Relaxed structures from a DFT study of Sb on S's site in free-standing monolayer 1T-PtS2

They can include metastable forms and reference structures, such as a clean host or a free molecule. Learned potentials proposed many of the starting structures, and made any amorphous part.

A slab (Pt25S49Sb, charge +2, net moment 1 μB), relaxed in r2SCAN+rVV10:
75
Lattice="17.6178 0 0 -8.8089 15.2574 0 0 0 18" pbc="T T F"
S -0.001 4.129 7.408
S 1.71 1.012 7.507
S 5.256 1.021 7.528
S 8.81 1.021 7.544
S 12.363 1.02 7.53
S 15.909 1.014 7.511
S 3.503 4.052 7.539
S 14.115 4.052 7.539
S -1.769 7.142 7.468
S 1.77 7.142 7.469
S 5.282 7.104 7.519
S 8.809 7.084 7.525
S 12.336 7.104 7.518
S -3.529 10.181 7.502
S 0.001 10.194 7.499
S 3.531 10.182 7.503
S 7.041 10.153 7.503
S 10.577 10.152 7.501
S -5.291 13.238 7.5
S -1.765 13.239 7.518
S 1.767 13.239 7.519
S 5.293 13.239 7.503
S 8.809 13.168 7.48
S 7.033 4.032 7.567
S 10.585 4.032 7.566
Pt -1.638 3.063 8.729
Pt 1.638 3.062 8.724
Pt -3.51 6.094 8.741
Pt 0 6.14 8.7
Pt 3.51 6.093 8.741
Pt 8.809 9.134 8.745
Pt -1.763 9.169 8.736
Pt 1.764 9.169 8.736
Pt -3.531 12.213 8.75
Pt 7.06 12.192 8.734
Pt 10.56 12.191 8.732
Pt 0.002 0 8.799
Pt 3.494 -0.001 8.759
Pt 7.035 0.007 8.772
Pt 10.584 0.007 8.773
Pt 14.125 0 8.762
Pt 8.809 3.041 8.807
Pt 5.239 3.052 8.783
Pt 12.379 3.053 8.784
Pt 7.041 6.086 8.778
Pt 10.577 6.086 8.777
Pt 5.284 9.147 8.753
Pt 12.335 9.147 8.752
Pt 0.001 12.219 8.756
Pt 3.532 12.213 8.751
S 3.417 2.025 10.027
S 7.013 2.04 10.028
S 10.605 2.04 10.029
S 14.199 2.026 10.029
S -1.709 5.102 9.986
S 1.708 5.099 9.985
S 5.257 5.091 10.025
S 8.809 5.089 10.037
S 12.361 5.092 10.025
S -3.514 8.126 9.98
S 0 8.146 9.972
S 3.515 8.125 9.981
S 7.049 8.128 10.001
S 10.57 8.128 10
S -5.298 11.187 9.985
S -1.769 11.194 9.991
S 1.769 11.194 9.992
S 5.3 11.187 9.987
S 8.81 11.167 9.988
S -7.043 14.213 10.024
S -3.549 14.247 10
S 3.549 14.247 10.002
S 7.047 14.215 10.026
S 0 14.253 10.007
Sb 0 1.953 10.592

A slab (Pt25S49Sb, charge +2, net moment 3 μB), relaxed in r2SCAN+rVV10:
75
Lattice="17.6178 0 0 -8.8089 15.2574 0 0 0 18" pbc="T T F"
S 5.263 1.01 7.508
S 8.81 1.012 7.488
S 12.356 1.01 7.509
S 3.577 4.099 7.474
S 7.051 4.058 7.476
S 10.569 4.058 7.476
S 14.042 4.099 7.473
S -1.743 7.104 7.51
S 1.745 7.104 7.51
S 5.278 7.128 7.476
S 8.81 7.12 7.472
S 12.342 7.128 7.476
S -3.518 10.174 7.488
S 0.001 10.169 7.499
S 3.52 10.174 7.488
S 7.037 10.174 7.476
S 10.583 10.174 7.476
S -5.29 13.246 7.508
S -1.763 13.224 7.498
S 1.764 13.224 7.498
S 5.291 13.247 7.509
S 8.809 13.162 7.473
S 1.732 1.035 7.618
S 15.886 1.035 7.62
S 0 4.035 7.62
Pt 7.047 0.001 8.74
Pt 10.572 0.001 8.74
Pt 8.81 3.047 8.732
Pt 5.285 3.061 8.733
Pt 12.335 3.06 8.734
Pt 3.531 6.096 8.734
Pt 7.048 6.103 8.709
Pt 10.572 6.102 8.708
Pt 14.088 6.096 8.734
Pt -5.281 9.156 8.732
Pt -1.762 9.153 8.74
Pt 1.763 9.153 8.74
Pt 5.283 9.156 8.732
Pt 8.81 9.155 8.708
Pt -3.525 12.206 8.74
Pt 0.001 12.206 8.74
Pt 3.526 12.206 8.74
Pt 7.057 12.203 8.733
Pt 10.562 12.203 8.732
Pt 0 6.11 8.792
Pt -5.278 15.254 8.79
Pt 5.28 15.254 8.791
Pt 1.775 3.059 8.863
Pt 15.844 3.059 8.866
Pt 8.809 15.243 8.863
S 7.043 2.044 9.975
S 10.576 2.043 9.975
S 5.302 5.095 9.982
S 8.81 5.094 9.962
S 12.318 5.094 9.982
S -3.529 8.129 9.976
S 3.53 8.129 9.975
S 7.056 8.133 9.962
S 10.564 8.133 9.962
S 0.001 8.157 10
S -5.295 11.188 9.975
S -1.767 11.186 9.981
S 1.768 11.186 9.981
S 5.296 11.188 9.975
S 8.81 11.171 9.981
S -3.506 14.231 9.998
S 0 14.246 9.981
S 3.507 14.23 9.999
S 3.567 2.031 10.053
S 14.051 2.031 10.056
S -1.78 5.125 10.056
S 1.781 5.124 10.055
S -7.022 14.204 10.053
S 7.024 14.205 10.055
Sb 0.001 2.034 10.528

A slab (Pt25S49Sb, net moment 1 μB), relaxed in r2SCAN+rVV10:
75
Lattice="17.6178 0 0 -8.8089 15.2574 0 0 0 18" pbc="T T F"
S 3.589 4.101 7.504
S 14.033 4.1 7.505
S -1.764 7.129 7.519
S 1.767 7.13 7.519
S 5.299 7.118 7.52
S 8.811 7.1 7.524
S 12.323 7.118 7.522
S -3.529 10.18 7.526
S 0.001 10.187 7.519
S 3.531 10.179 7.524
S 7.045 10.152 7.518
S 10.577 10.153 7.52
S 8.81 13.121 7.478
S -1.765 13.236 7.537
S 1.767 13.236 7.536
S 5.263 1.019 7.568
S 8.81 1.021 7.557
S 12.357 1.018 7.565
S 15.912 1.027 7.649
S 0.003 4.075 7.575
S 7.056 4.05 7.555
S 10.566 4.05 7.555
S -5.293 13.237 7.557
S 5.294 13.235 7.554
S 1.706 1.031 7.655
Pt 7.042 0.003 8.796
Pt 10.578 0.003 8.795
Pt 8.811 3.046 8.81
Pt -1.742 3.085 8.825
Pt 1.746 3.089 8.832
Pt 5.278 3.059 8.798
Pt 12.344 3.058 8.797
Pt -3.527 6.112 8.768
Pt 0.002 6.13 8.775
Pt 3.531 6.114 8.767
Pt 7.051 6.097 8.778
Pt 10.571 6.096 8.779
Pt -5.284 9.149 8.771
Pt 5.287 9.149 8.769
Pt 8.811 9.139 8.762
Pt -1.761 9.166 8.765
Pt 1.764 9.166 8.764
Pt -3.525 12.209 8.782
Pt 0.001 12.215 8.775
Pt 3.527 12.208 8.78
Pt 7.046 12.177 8.778
Pt 10.574 12.178 8.78
Pt -5.3 15.255 8.829
Pt 5.302 15.253 8.826
Pt 8.808 15.201 8.897
S -1.761 5.131 10.033
S 1.767 5.136 10.034
S 5.283 5.1 10.03
S 8.811 5.09 10.04
S 12.339 5.099 10.031
S -3.514 8.142 10.017
S 3.518 8.143 10.015
S 7.048 8.132 10.014
S 10.573 8.131 10.015
S 0.002 8.162 10.012
S -5.273 11.173 10.03
S -1.758 11.192 10.017
S 1.76 11.192 10.016
S 5.275 11.172 10.028
S 8.81 11.16 10.012
S -3.519 14.233 10.041
S 0.001 14.242 10.03
S 3.521 14.232 10.04
S 3.516 2.047 10.068
S 7.039 2.033 10.054
S 10.583 2.032 10.053
S 14.107 2.044 10.065
S -7.031 14.17 10.07
S 7.03 14.168 10.068
Sb 0.004 1.981 10.522

A slab (Pt25S49Sb, charge +1, net moment 2 μB), relaxed in r2SCAN+rVV10:
75
Lattice="17.6178 0 0 -8.8089 15.2574 0 0 0 18" pbc="T T F"
S 1.743 1.027 7.526
S 5.278 1.014 7.493
S 8.81 1.017 7.496
S 12.342 1.015 7.496
S 15.875 1.028 7.53
S -0.001 4.046 7.528
S 3.567 4.093 7.472
S 7.054 4.063 7.496
S 10.567 4.063 7.498
S 14.054 4.092 7.477
S -1.756 7.113 7.494
S 1.757 7.113 7.493
S 5.285 7.126 7.496
S 8.811 7.12 7.491
S 12.335 7.126 7.499
S -3.524 10.17 7.496
S 0.001 10.171 7.493
S 3.526 10.171 7.496
S 7.042 10.17 7.498
S 10.578 10.169 7.498
S -5.288 13.23 7.494
S -1.761 13.222 7.493
S 1.763 13.223 7.494
S 5.289 13.231 7.496
S 8.809 13.177 7.476
Pt 3.524 0 8.746
Pt 7.047 -0.001 8.737
Pt 10.572 -0.001 8.739
Pt 8.81 3.05 8.745
Pt 5.283 3.057 8.733
Pt 12.336 3.057 8.737
Pt 0.001 6.102 8.747
Pt 3.529 6.097 8.733
Pt 7.05 6.103 8.736
Pt 10.57 6.103 8.738
Pt 14.092 6.097 8.736
Pt -5.284 9.154 8.746
Pt -1.761 9.153 8.738
Pt 1.763 9.153 8.737
Pt 5.286 9.154 8.745
Pt 8.81 9.152 8.737
Pt -3.524 12.206 8.738
Pt 0.001 12.205 8.738
Pt 3.525 12.206 8.739
Pt 7.055 12.205 8.736
Pt 10.565 12.205 8.735
Pt 0.001 0.017 8.779
Pt 14.096 0 8.75
Pt -1.747 3.043 8.781
Pt 1.749 3.043 8.775
S 3.53 2.029 10.003
S 7.04 2.035 9.984
S 10.578 2.035 9.986
S 14.088 2.028 10.008
S -1.758 5.095 10.007
S 1.762 5.093 10.004
S 5.291 5.087 9.985
S 8.809 5.089 9.985
S 12.329 5.088 9.988
S -3.52 8.13 9.986
S 0.001 8.138 9.982
S 3.522 8.13 9.984
S 7.052 8.134 9.985
S 10.568 8.134 9.986
S -5.289 11.194 9.985
S -1.763 11.187 9.981
S 1.765 11.186 9.981
S 5.291 11.193 9.985
S 8.81 11.183 9.987
S -7.038 14.237 10.005
S -3.522 14.24 9.982
S 0 14.242 9.981
S 3.523 14.239 9.985
S 7.04 14.237 10.007
Sb 0.004 2.036 10.528

A slab (Pt25S49Sb, charge +1), relaxed in r2SCAN+rVV10:
75
Lattice="17.6178 0 0 -8.8089 15.2574 0 0 0 18" pbc="T T F"
S 8.791 1.02 7.521
S 12.329 1.016 7.49
S 15.855 0.975 7.482
S 7.06 4.046 7.521
S 0.041 4.076 7.499
S 3.577 4.094 7.47
S 10.586 4.054 7.531
S 14.104 4.064 7.526
S -1.759 7.117 7.501
S 1.765 7.135 7.472
S 5.315 7.115 7.461
S 8.844 7.106 7.501
S 12.359 7.118 7.539
S -3.534 10.184 7.528
S -0.017 10.183 7.495
S 3.52 10.172 7.468
S 7.069 10.153 7.463
S 10.6 10.178 7.531
S -1.789 13.236 7.522
S 1.74 13.228 7.491
S 5.271 13.207 7.465
S 8.814 13.174 7.479
S 5.241 1.02 7.55
S 1.678 1.071 7.631
S -5.311 13.261 7.554
Pt -1.697 3.003 8.692
Pt 0.023 6.12 8.735
Pt 3.545 6.129 8.715
Pt 7.065 6.099 8.733
Pt 8.822 9.145 8.738
Pt 1.761 9.165 8.723
Pt 5.294 9.151 8.704
Pt -0.015 12.213 8.747
Pt 3.511 12.199 8.719
Pt 7.035 12.179 8.715
Pt 5.273 15.227 8.723
Pt 1.754 15.256 8.744
Pt 3.483 0.026 8.818
Pt 7.027 0.009 8.772
Pt 8.816 3.046 8.774
Pt 12.362 3.044 8.755
Pt 1.742 3.126 8.838
Pt 5.278 3.07 8.767
Pt -3.501 6.077 8.762
Pt 10.589 6.094 8.77
Pt -5.277 9.153 8.784
Pt -1.764 9.158 8.752
Pt -3.542 12.219 8.776
Pt 10.549 12.211 8.774
Pt 8.726 15.253 8.825
S 7.044 2.045 10.02
S 10.596 2.029 10.001
S 14.152 1.994 9.986
S -1.698 5.041 9.994
S 5.293 5.118 9.983
S 8.817 5.091 10.007
S 12.355 5.069 10.021
S 1.797 5.174 10.004
S -3.506 8.115 10.01
S 0.009 8.146 9.98
S 7.05 8.137 9.962
S 10.57 8.128 10.013
S 3.534 8.154 9.956
S -5.299 11.192 10.027
S -1.77 11.19 9.999
S 1.758 11.191 9.975
S 5.276 11.176 9.954
S 8.782 11.172 9.989
S -0.005 14.246 9.996
S 3.516 14.227 9.974
S 6.983 14.177 9.998
S -3.542 14.253 10.024
S 3.524 2.072 10.062
S -7.087 14.24 10.062
Sb 0.102 1.986 10.539

A slab (Pt25S49Sb, charge +2, net moment 1 μB), relaxed in HSE06:
75
Lattice="17.6268 0 0 -8.8134 15.2653 0 0 0 18" pbc="T T F"
S 0 4.15 7.406
S 1.712 1.019 7.512
S 15.915 1.019 7.512
S 5.281 7.107 7.543
S 8.814 7.084 7.547
S 12.346 7.107 7.544
S -1.773 7.158 7.494
S 1.773 7.157 7.493
S -3.53 10.193 7.531
S 0 10.208 7.532
S 3.53 10.193 7.531
S 7.043 10.158 7.522
S 10.584 10.158 7.522
S -5.292 13.246 7.526
S 5.293 13.246 7.526
S 8.814 13.167 7.492
S 5.258 1.027 7.561
S 8.814 1.022 7.578
S 12.369 1.028 7.562
S 7.026 4.031 7.598
S 10.601 4.031 7.598
S 3.49 4.052 7.561
S 14.137 4.053 7.561
S -1.767 13.252 7.553
S 1.767 13.252 7.553
Pt -1.631 3.076 8.713
Pt 1.631 3.076 8.711
Pt -3.508 6.105 8.749
Pt 3.508 6.104 8.748
Pt 0 6.153 8.696
Pt 8.814 9.136 8.743
Pt -1.765 9.181 8.747
Pt 1.765 9.181 8.746
Pt 7.061 12.193 8.733
Pt 10.566 12.193 8.733
Pt 3.489 0.004 8.759
Pt 7.036 0.012 8.785
Pt 10.591 0.013 8.785
Pt 14.138 0.004 8.76
Pt 8.813 3.046 8.814
Pt 5.236 3.057 8.798
Pt 12.391 3.057 8.799
Pt 7.043 6.091 8.781
Pt 10.584 6.091 8.782
Pt -5.285 9.154 8.756
Pt 5.285 9.154 8.755
Pt -3.534 12.225 8.761
Pt 0 12.233 8.77
Pt 3.534 12.225 8.76
Pt 8.814 15.258 8.77
S 3.386 2.028 10.011
S 7.014 2.05 10.018
S 10.612 2.05 10.018
S 14.241 2.028 10.012
S -1.701 5.102 9.96
S 1.701 5.101 9.96
S 5.255 5.099 10.011
S 8.813 5.096 10.022
S 12.371 5.099 10.011
S -3.518 8.134 9.967
S 3.519 8.134 9.967
S 7.053 8.133 9.98
S 10.574 8.133 9.981
S 0 8.152 9.96
S -5.305 11.194 9.971
S -1.771 11.206 9.984
S 1.771 11.206 9.983
S 5.305 11.194 9.97
S 8.813 11.169 9.965
S -7.059 14.23 9.995
S 7.059 14.23 9.995
S -3.56 14.262 9.989
S 0 14.267 10.001
S 3.56 14.262 9.989
Sb -0.002 1.916 10.594

A slab (Pt25S49Sb, charge +2, net moment 3 μB), relaxed in HSE06:
75
Lattice="17.6268 0 0 -8.8134 15.2653 0 0 0 18" pbc="T T F"
S 8.813 1.01 7.545
S 3.58 4.103 7.529
S 7.056 4.06 7.519
S 10.57 4.06 7.518
S 14.046 4.102 7.528
S 5.282 7.134 7.519
S 8.813 7.124 7.491
S 12.345 7.134 7.519
S -3.518 10.181 7.545
S 3.518 10.181 7.545
S 7.039 10.177 7.518
S 10.588 10.177 7.518
S 8.813 13.167 7.529
S 5.269 1.008 7.563
S 12.357 1.008 7.563
S -1.745 7.112 7.563
S 1.745 7.113 7.563
S 0 10.177 7.558
S -1.762 13.23 7.557
S 1.762 13.23 7.558
S -5.289 13.251 7.562
S 5.289 13.251 7.563
S 1.732 1.036 7.676
S 15.894 1.036 7.676
S 0 4.036 7.676
Pt 7.057 6.11 8.728
Pt 10.57 6.11 8.728
Pt 8.813 9.152 8.728
Pt 7.052 -0.001 8.777
Pt 10.575 -0.001 8.778
Pt 5.301 3.066 8.761
Pt 8.813 3.052 8.757
Pt 12.326 3.066 8.761
Pt 0 6.115 8.826
Pt 3.543 6.111 8.761
Pt 14.084 6.111 8.761
Pt -5.287 9.16 8.757
Pt -1.762 9.161 8.778
Pt 1.762 9.161 8.778
Pt 5.287 9.16 8.757
Pt -3.524 12.212 8.777
Pt 0 12.212 8.781
Pt 3.524 12.212 8.778
Pt 7.056 12.194 8.761
Pt 10.571 12.194 8.76
Pt -5.281 15.261 8.825
Pt 5.281 15.261 8.825
Pt 1.794 3.072 8.885
Pt 15.832 3.072 8.885
Pt 8.813 15.229 8.884
S 7.05 2.049 9.987
S 10.577 2.049 9.987
S 5.316 5.104 9.984
S 8.813 5.103 9.961
S 12.311 5.104 9.984
S -3.536 8.134 9.987
S 3.536 8.134 9.988
S 7.063 8.134 9.961
S 10.564 8.134 9.961
S 0 8.158 10.015
S -5.3 11.189 9.987
S -1.768 11.192 10
S 1.768 11.192 10
S 5.3 11.189 9.987
S 8.813 11.163 9.984
S -3.512 14.24 10.015
S 3.511 14.24 10.015
S 0 14.254 10
S 3.573 2.038 10.058
S 14.054 2.038 10.059
S -1.789 5.129 10.059
S 1.789 5.129 10.059
S -7.03 14.205 10.058
S 7.029 14.205 10.058
Sb 0 2.036 10.509

A slab (Pt25S49Sb, charge +1, net moment 2 μB), relaxed in HSE06:
75
Lattice="17.6268 0 0 -8.8134 15.2653 0 0 0 18" pbc="T T F"
S 1.747 1.027 7.529
S 5.282 1.017 7.511
S 8.814 1.019 7.516
S 12.345 1.017 7.512
S 15.88 1.027 7.529
S 0 4.053 7.528
S 3.568 4.096 7.486
S 7.054 4.066 7.516
S 10.573 4.066 7.516
S 14.059 4.095 7.486
S -1.759 7.119 7.511
S 1.759 7.119 7.511
S 5.285 7.13 7.516
S 8.813 7.124 7.507
S 12.341 7.13 7.516
S -3.526 10.177 7.516
S 0 10.177 7.514
S 3.526 10.177 7.516
S 7.044 10.177 7.516
S 10.582 10.177 7.516
S -5.291 13.236 7.512
S -1.763 13.23 7.514
S 1.763 13.23 7.514
S 5.291 13.236 7.512
S 8.813 13.181 7.487
Pt 3.524 0.001 8.739
Pt 7.049 0.001 8.737
Pt 10.577 0.001 8.737
Pt 14.103 0.001 8.74
Pt 5.287 3.059 8.733
Pt 8.813 3.052 8.744
Pt 12.34 3.059 8.733
Pt 0 6.104 8.739
Pt 3.53 6.102 8.733
Pt 7.053 6.107 8.734
Pt 10.574 6.108 8.734
Pt 14.097 6.102 8.733
Pt -5.287 9.16 8.744
Pt -1.762 9.158 8.737
Pt 1.762 9.158 8.737
Pt 5.287 9.16 8.744
Pt 8.813 9.157 8.735
Pt -3.526 12.213 8.737
Pt 0 12.212 8.738
Pt 3.526 12.213 8.737
Pt 7.057 12.211 8.733
Pt 10.57 12.211 8.733
Pt 0 0.012 8.757
Pt -1.752 3.047 8.756
Pt 1.752 3.047 8.756
S 3.522 2.03 9.975
S 7.043 2.038 9.963
S 10.584 2.038 9.963
S 14.104 2.03 9.976
S -1.756 5.089 9.975
S 1.756 5.089 9.975
S 5.293 5.091 9.963
S 8.813 5.094 9.962
S 12.334 5.091 9.963
S -3.524 8.134 9.963
S 0 8.139 9.96
S 3.524 8.134 9.963
S 7.055 8.139 9.963
S 10.572 8.139 9.963
S -5.294 11.2 9.963
S -1.765 11.193 9.96
S 1.765 11.193 9.96
S 5.294 11.2 9.963
S 8.813 11.19 9.964
S -3.528 14.249 9.96
S 3.527 14.249 9.96
S -7.047 14.253 9.976
S 0 14.251 9.96
S 7.048 14.253 9.976
Sb 0 2.035 10.514

A slab (Pt25S49Sb, charge +1), relaxed in HSE06:
75
Lattice="17.6268 0 0 -8.8134 15.2653 0 0 0 18" pbc="T T F"
S 15.78 0.97 7.426
S 8.785 1.013 7.537
S 12.286 1.011 7.487
S 3.603 4.117 7.496
S 7.077 4.084 7.526
S 10.592 4.09 7.544
S 5.312 7.141 7.527
S 3.506 10.155 7.539
S 7.074 10.182 7.544
S 1.721 13.206 7.534
S 5.255 13.187 7.488
S 5.266 1.015 7.573
S 1.724 1.099 7.624
S 0.05 3.998 7.626
S 14.125 4.061 7.578
S -1.749 7.08 7.616
S 1.749 7.107 7.575
S 12.396 7.128 7.635
S 8.861 7.152 7.561
S -3.532 10.173 7.619
S -0.028 10.153 7.579
S 10.608 10.224 7.634
S -1.798 13.218 7.578
S -5.32 13.264 7.615
S 8.816 13.256 7.577
Pt 17.509 0.085 8.737
Pt 15.879 2.909 8.739
Pt 3.498 12.193 8.747
Pt 5.226 15.23 8.69
Pt 1.732 15.252 8.746
Pt 3.503 0.044 8.824
Pt 7.035 0.001 8.785
Pt 12.334 3.035 8.752
Pt 5.323 3.074 8.766
Pt 8.822 3.057 8.756
Pt 0.026 6.066 8.826
Pt 3.56 6.126 8.768
Pt 7.077 6.122 8.752
Pt 10.596 6.109 8.802
Pt 14.126 6.053 8.84
Pt -1.767 9.135 8.826
Pt 1.755 9.145 8.788
Pt 5.295 9.165 8.758
Pt 8.826 9.176 8.802
Pt -3.549 12.222 8.824
Pt -0.024 12.199 8.788
Pt 7.032 12.218 8.752
Pt 10.542 12.26 8.84
Pt 1.831 3.093 8.896
Pt -5.28 9.164 8.857
S 7.075 2.045 9.996
S 10.58 2.022 9.97
S 14.081 1.957 9.958
S 12.338 5.04 10.033
S 5.327 5.111 9.974
S 8.823 5.089 9.988
S 0.01 8.115 10.032
S 3.546 8.159 9.998
S 7.057 8.15 9.989
S -1.779 11.187 10.032
S 1.754 11.189 9.999
S 5.279 11.206 9.971
S 8.771 11.218 10.033
S -0.011 14.244 9.998
S 3.5 14.234 9.957
S -3.545 14.271 10.029
S 6.973 14.271 9.958
S 3.612 2.073 10.052
S -1.696 4.951 10.054
S 1.838 5.145 10.054
S -3.519 8.101 10.064
S 10.567 8.137 10.053
S -5.32 11.222 10.063
S -7.137 14.376 10.053
Sb 0.125 2.107 10.574

A slab (Pt25S49Sb, charge +1), relaxed in HSE06:
75
Lattice="17.6268 0 0 -8.8134 15.2653 0 0 0 18" pbc="T T F"
S 1.759 1.018 7.541
S 5.287 1.014 7.518
S 8.815 1.018 7.519
S 12.348 1.017 7.515
S -0.002 4.041 7.544
S 3.563 4.091 7.496
S 7.052 4.067 7.519
S 10.564 4.07 7.511
S 14.041 4.105 7.483
S -1.758 7.117 7.511
S 1.758 7.113 7.521
S 5.28 7.13 7.525
S 8.805 7.129 7.509
S 12.333 7.135 7.509
S -3.525 10.176 7.517
S 0.002 10.175 7.518
S 3.526 10.177 7.524
S 7.042 10.183 7.527
S 10.579 10.179 7.52
S -5.285 13.232 7.519
S -1.759 13.229 7.519
S 1.766 13.23 7.52
S 5.295 13.24 7.525
S 8.814 13.191 7.497
S 15.889 1.032 7.551
Pt 10.58 0.001 8.741
Pt 5.29 3.056 8.739
Pt 8.812 3.053 8.745
Pt 12.332 3.065 8.729
Pt -0.002 6.099 8.746
Pt 3.527 6.097 8.743
Pt 7.049 6.109 8.739
Pt 10.568 6.111 8.73
Pt 14.088 6.106 8.727
Pt -5.289 9.161 8.744
Pt -1.761 9.155 8.738
Pt 1.763 9.155 8.743
Pt 8.811 9.161 8.74
Pt -3.522 12.21 8.743
Pt 0.003 12.21 8.743
Pt 3.529 12.214 8.745
Pt 7.059 12.216 8.747
Pt 10.575 12.21 8.741
Pt -5.28 15.26 8.749
Pt -1.759 15.264 8.743
Pt 0.017 0.015 8.783
Pt 14.107 0.005 8.751
Pt 1.759 3.03 8.77
Pt 15.855 3.057 8.756
Pt 5.286 9.161 8.753
S 3.533 2.025 9.985
S 7.048 2.037 9.967
S 10.585 2.042 9.962
S 14.094 2.039 9.979
S -1.769 5.094 9.976
S 1.753 5.082 9.986
S 5.292 5.088 9.97
S 8.812 5.095 9.963
S 12.326 5.097 9.961
S -3.525 8.131 9.961
S -0.001 8.135 9.963
S 3.522 8.132 9.972
S 7.054 8.14 9.969
S 10.57 8.139 9.962
S -5.289 11.195 9.968
S -1.761 11.188 9.964
S 1.767 11.191 9.966
S 5.293 11.199 9.974
S 8.817 11.192 9.971
S -7.035 14.243 9.988
S -3.518 14.243 9.969
S 0.005 14.249 9.965
S 3.529 14.251 9.967
S 7.05 14.256 9.992
Sb -0.011 2.04 10.517

A slab (Pt25S49Sb, net moment 1 μB), relaxed in HSE06:
75
Lattice="17.6268 0 0 -8.8134 15.2653 0 0 0 18" pbc="T T F"
S 3.588 4.105 7.522
S 14.039 4.105 7.523
S -1.768 7.138 7.536
S 1.768 7.138 7.536
S 5.3 7.123 7.541
S 8.814 7.104 7.544
S 12.327 7.124 7.542
S -3.532 10.188 7.546
S 0 10.195 7.539
S 3.531 10.187 7.544
S 7.047 10.158 7.539
S 10.581 10.159 7.54
S 8.814 13.123 7.497
S 5.264 1.022 7.589
S 8.813 1.023 7.578
S 12.362 1.022 7.587
S 0.001 4.083 7.582
S 7.054 4.053 7.577
S 10.572 4.054 7.577
S -5.296 13.244 7.577
S -1.768 13.246 7.558
S 1.766 13.246 7.557
S 5.295 13.243 7.574
S 1.706 1.03 7.669
S 15.92 1.029 7.665
Pt 3.508 -0.001 8.827
Pt 7.044 0.005 8.796
Pt 10.583 0.005 8.795
Pt 8.813 3.049 8.81
Pt -1.746 3.093 8.815
Pt 1.747 3.094 8.819
Pt 5.278 3.062 8.8
Pt 12.349 3.062 8.799
Pt -3.532 6.12 8.765
Pt 0 6.135 8.768
Pt 3.532 6.121 8.765
Pt 7.052 6.102 8.779
Pt 10.575 6.102 8.779
Pt 8.814 9.145 8.762
Pt -5.288 9.156 8.771
Pt -1.763 9.173 8.764
Pt 1.763 9.174 8.763
Pt 5.288 9.156 8.769
Pt -3.527 12.217 8.782
Pt 0 12.223 8.775
Pt 3.527 12.217 8.78
Pt 7.048 12.183 8.778
Pt 10.578 12.184 8.78
Pt 5.305 15.263 8.824
Pt 8.812 15.203 8.887
S 3.507 2.049 10.046
S 7.041 2.036 10.033
S 10.587 2.036 10.032
S 14.121 2.048 10.043
S -1.762 5.135 10.005
S 1.763 5.138 10.006
S 5.283 5.106 10.009
S 8.814 5.095 10.019
S 12.344 5.105 10.01
S -3.517 8.149 9.995
S 7.05 8.138 9.993
S 10.577 8.137 9.994
S 0 8.167 9.989
S 3.517 8.15 9.994
S -5.275 11.18 10.01
S -1.76 11.199 9.996
S 1.76 11.2 9.996
S 5.275 11.18 10.008
S 8.813 11.166 9.99
S -7.035 14.179 10.049
S -3.524 14.242 10.021
S 3.523 14.242 10.019
S 7.033 14.178 10.046
S 0 14.252 10.009
Sb 0.002 1.971 10.503

A slab (Pt25S49Sb, charge -1), relaxed in r2SCAN+rVV10:
75
Lattice="17.6178 0 0 -8.8089 15.2574 0 0 0 18" pbc="T T F"
S 3.632 4.135 7.503
S 13.98 4.135 7.503
S 8.805 13.098 7.507
S 5.274 1.02 7.593
S 8.807 1.022 7.575
S 12.338 1.02 7.594
S 7.063 4.074 7.568
S 10.55 4.074 7.567
S -1.762 7.115 7.592
S 1.757 7.115 7.593
S 5.296 7.135 7.569
S 8.807 7.122 7.562
S 12.317 7.135 7.567
S -3.53 10.171 7.575
S -0.002 10.171 7.568
S 3.526 10.171 7.577
S 7.039 10.156 7.57
S 10.573 10.156 7.569
S -5.294 13.23 7.594
S -1.766 13.225 7.568
S 1.762 13.225 7.569
S 5.288 13.23 7.596
S 1.721 1.041 7.706
S 15.891 1.041 7.706
S -0.003 4.027 7.705
Pt 7.046 0 8.82
Pt 10.567 0 8.822
Pt 5.303 3.06 8.822
Pt 8.806 3.053 8.822
Pt 12.309 3.06 8.822
Pt 3.538 6.119 8.822
Pt 7.051 6.107 8.812
Pt 10.563 6.107 8.811
Pt 14.075 6.119 8.822
Pt 8.807 9.149 8.813
Pt -1.764 9.158 8.821
Pt 1.759 9.158 8.822
Pt 5.284 9.155 8.824
Pt 12.329 9.155 8.823
Pt -3.525 12.207 8.821
Pt -0.002 12.208 8.813
Pt 3.52 12.207 8.823
Pt 7.04 12.186 8.825
Pt 10.572 12.186 8.825
Pt 3.521 0.001 8.861
Pt 14.09 0.001 8.862
Pt 1.804 3.08 8.906
Pt 15.808 3.08 8.908
Pt -0.003 6.107 8.86
Pt 8.806 15.208 8.908
S 3.574 2.049 10.094
S 7.055 2.024 10.079
S 10.557 2.024 10.08
S 14.038 2.049 10.095
S -1.802 5.129 10.095
S 1.797 5.128 10.094
S 5.297 5.095 10.059
S 8.807 5.087 10.063
S 12.316 5.095 10.059
S 7.046 8.137 10.064
S 10.568 8.138 10.064
S -3.521 8.154 10.08
S -0.003 8.161 10.075
S 3.517 8.154 10.081
S -5.272 11.186 10.081
S -1.76 11.194 10.061
S 1.754 11.193 10.062
S 5.267 11.186 10.082
S 8.807 11.174 10.061
S -7.034 14.19 10.096
S -3.508 14.231 10.074
S -0.003 14.236 10.061
S 3.503 14.231 10.076
S 7.028 14.19 10.097
Sb -0.002 2.038 10.497
